r²SCAN+rVV10 predicts that a 2D form of Te2As2S (parallel bilayer, Te-on-As stacking) has a calculated band gap of 1.0 eV.
mBEEF gives ZrVPt4Ga2 (space group P-6m2) (1 + 1 superlattice) a calculated band gap of 0.0 eV.